Calculated properties

According to r²SCAN, ordered Zr0.5Ti0.5N [P3m1] has an a-axis lattice constant of 3.131 Å, a length of lattice vector c of 15.28 Å, a ρ_calc of 6.415 g/cm3 and a ⟨d_NN⟩ of 2.195 Å.